First-principles data

With r2SCAN, we obtain for an O atom (bonded to 2 Ga and 1 Zn; 3.28 Å from the defect) at an O vacancy holding one H (charge +1; as H on metal; the missing O was bonded to 2 In and 1 Ga; nearest metals In at 2.0 Å, In at 2.4 Å, Ga at 2.4 Å, Ga at 3.2 Å and Zn at 3.5 Å) in amorphous indium gallium zinc oxide with an atomic ratio of In:Ga:Zn = 3:1:2 (remark: such values missed their lab check; a learned potential made the glass) a ¹⁷O NMR quadrupolar coupling parameter C_Q of 5.57 MHz and an asymmetry parameter of the nuclear quadrupole interaction of 0.23. Calculations on CH3CH(a) → CH2CH(a) + H(a) on the Al-terminated (110) face of Al3Ta with RPBE//rev-vdW-DF2 yield a reaction barrier measured from the adsorbed reactant of 1.29 eV.